## Ru(0001) with 1 ML of H in fcc sites, surface Ru atom (bonded to H and 12 Ru; 2.1 Å below the adsorbate-free surface's top heavy atom; one of 3 alike) beside intact adsorbed SiH2(NHtBu)2, at a coverage of 0.63/nm²
r2SCAN ΔSCF on r2SCAN+rVV10 geometries results
remark: its lab check passed, but had no case like this; at best metastable, as a reacted form is lower
BE(Ru 3d5/2) relative to the Fermi edge with single-line experimental calibration: 280.02 eV
Ru 3d5/2 core-level shift with respect to the substrate line: 0.02 eV
Ru 3d5/2 core-level shift excluding final-state screening, relative to the same line of the substrate: 0.06 eV
relaxation contribution to the Ru 3d5/2 chemical shift with respect to the substrate peak: -0.04 eV